Simulation summary

| compound | symmetry | case | method | electronic density of states near the Fermi level (within about 0.2 eV) [states/eV per atom] | spin polarization near the Fermi level [%] | highest spin moment of any atom [μB] |
|---|---|---|---|---|---|---|
| MoSrF6 | C2/m, No. 12 | -0.75% biaxial strain in the (100) plane | LDA | 0.948 | 100 | 1.520 |